PBEsol gives SrAg2SbAs (P4/nmm) an E_form of -0.45 eV atom⁻¹. PBEsol predicts that a neutral vacant oxygen site (Va_O) in NaLuPd6O8 (Pm-3) (relative to the pure elements, supercell of 32 atoms) has a formation energy E_f of 3.02 eV. r2SCAN predicts that zinc replacing platinum (Zn_Pt) (next to 12 Cu) in Pt3AgCu8 (Pmmm) (substituted fraction x = 1/12) has a substitution energy E_sub of 0.08 eV. HSE06 predicts that CuBSe2 (Pna2_1) has a volume of 17.0 Å³/atom. PBEsol predicts that lithium replacing iron (Li_Fe) in β-FeSO4 (substituted fraction x = 1/8) has a total spin moment ms of the cell of 29 μ_B and a largest local spin magnetic moment μ_spin of 3.539 μ_B. PBEsol gives the (10-10) facet of Mg4IrRh3 (R-3m) (6.3 Å thick film) a calculated E_gap of 0.00 eV. BEEF-vdW predicts that Hf3NbMn8 (R3m) has an average DOS within approximately ±0.4 eV of the Fermi level of 1.205 states/eV per atom, a spin polarization near the Fermi level of 23.83 % and a largest local spin magnetic moment μ_spin of 0.964 μ_B. SCAN+rVV10 predicts that the (0001) facet of ScAl2Si2 (P-3m1) (12.3 Å thick film) (remark: doubtful: it includes the strain energy of another functional's geometry) has a surface formation energy of 1.10 J/m2. HSE06 gives the (010) facet of Mg2Zn2S3Te (Cm) (10.0 Å thick film) a calculated smallest direct gap of 3.348 eV. HSEsol predicts that the (100) surface of K2NiF4-type Ca2SiO4 (I4/mmm) (8.9 Å film) has an electron affinity (EA) of 1.25 eV. r²SCAN+rVV10 predicts that the (100) facet of TiCoNiZn (I-4m2) (5.8 Å thick film) has a work function of 4.43 eV. vdW-DF-cx gives bismuth on a lattice site (Bi_Ti) (11-fold site) in Ti (P6/mmm) (substituted fraction x = 1/36) an average DOS within approximately ±0.4 eV of the Fermi level of 1.253 states/eV per atom. PET-OMAD-S (machine-learned potential) gives silver replacing iridium (Ag_Ir) (next to 6 Ir and 6 Ta) in Ta4Ir5 (I4/mmm) (substituted fraction x = 1/15) a substitution energy E_sub of 2.08 eV. optB88-vdW gives Y3Au5 (P-62m) an average DOS within approximately ±0.4 eV of the Fermi level of 0.608 states/eV per atom. PBEsol+DMFT predicts that nickel replacing silicon (Ni_Si) in X1-Lu2SiO5 (substituted fraction x = 1/4) has a largest persistent d-electron local moment in the paramagnet of 1.589 μ_B and a maximum instantaneous local moment of a d shell of 1.877 μ_B. WC predicts that the (11-20) facet of BaRhTeO6 (P312) (10.5 Å thick film) has a calculated E_gap of 0.69 eV. r2SCAN predicts that a neutral vacant silicon site (Va_Si) (4-fold site) in Ba2ZnGa4Si3 (P-4m2) (relative to the pure elements, supercell of 30 atoms) has a formation energy E_f of -0.22 eV. r²SCAN+rVV10 predicts that WHfTe3S (Cm) (remark: doubtful: the cell and its end members may not have kept one structure) has a mixing enthalpy with respect to Cm WHfTe4 and Cm WHfS4 of 25.30 meV per atom. LDA predicts that Rb3MnH5 (I4/mcm) (remark: not the ground state) has a largest local spin magnetic moment μ_spin of 4.644 μ_B. SevenNet-0 (machine-learned potential) gives Sr2CuFeO3S (P4/nmm) a volume of 15.3 Å³/atom. PBEsol gives LaPd8In2 (P-1) (remark: doubtful: it relaxed to a cell whose proportions differ from the given one's by over 8%) a B0 of 142 GPa. r²SCAN+D3(BJ) gives 1T-TaS2 (P-3m1) an average DOS within approximately ±0.4 eV of the Fermi level of 0.454 states/eV per atom. PBEsol+D3(BJ) predicts that neutral antisite mercury on the cadmium sublattice (Hg_Cd) (site 3 of 6) in Cd6HgSe7 (R3m) (relative to the pure elements, supercell of 42 atoms) (remark: doubtful: it includes the strain energy of another functional's geometry) has a formation energy E_f of 0.58 eV. rev-vdW-DF2 predicts that RbH2SeI (Pmma) has an E_form of -0.67 eV atom⁻¹. vdW-DF-cx gives a (001) film of Pd6NiAl2 (about 12 Å thick ({110} on the underlying tetragonal axes)) a work function of 4.80 eV. HSE06 predicts that mercury replacing gallium (Hg_Ga) (site 1 of 3) in ordered In0.25Ga0.75As (Pm) (substituted fraction x = 1/12) has a calculated maximum gap around the Fermi energy of 0.622 eV and a calculated energy gap between occupied and unoccupied states of 0.000 eV. In experiments on In0.25Ga0.75As (alloy, F-43m), the band gap is 1.18 eV (film, strained on GaAs, optical measurement). PBEsol predicts that titanium replacing iron (Ti_Fe) in Be12Fe (I4/mmm) (substituted fraction x = 1/4) has an average DOS within approximately ±0.4 eV of the Fermi level of 0.230 states/eV per atom, a spin polarization near the Fermi level of -11.96 %, a total spin moment ms of the cell of 2.84 μ_B and a largest local spin magnetic moment μ_spin of 1.032 μ_B. HISS predicts that HP-Bi2O3 has a calculated maximum gap around the Fermi energy of 3.291 eV and a calculated energy gap between occupied and unoccupied states of 3.291 eV. As measured, Bi2O3 (α, P21/c) has a band gap of 2.84 eV (powder). HSE06 predicts that aluminum replacing silicon (Al_Si) (next to 3 Hf, 1 Si and 5 Ti) in Hf2Ti3Si4 (P2_1/c) (x_Al = 6.25%) has an average DOS within approximately ±0.4 eV of the Fermi level of 0.465 states/eV per atom. PBEsol predicts that Ta4WC5 (I4/mmm) has an E_form of -0.51 eV atom⁻¹. HSE06 gives a neutral Pd vacancy (site 3 of 3) in Pt2Pd5Al (Pbam) (32-atom cell) an average DOS within approximately ±0.4 eV of the Fermi level of 0.695 states/eV per atom. r2SCAN gives the (0001) facet of Mg4In3 (P6_3/m) (10.6 Å thick film) a surface formation energy of 0.41 J/m2.